First-principles data

MgO (Fm-3m), F on O's site next to Ga on Mg's site, charge +1, spin 1/2, about C4v symmetry, nucleus: Mg with 6 O at 2.07 to 2.11 Å, 4.24 Å from the atom with the most spin, mean of 4 alike; HSE06 (remark: this charge is never the stable one); ²⁵Mg quadrupolar coupling constant C$_{Q}$: -0.74 MHz; local spin population from Voronoi analysis: 0.008 electrons; PAW-sphere s spin population of the atom: 0.002 electrons; local p-channel spin population (PAW-sphere projection): 0.001 electrons; integrated d spin density inside the atomic PAW sphere: 0.001 electrons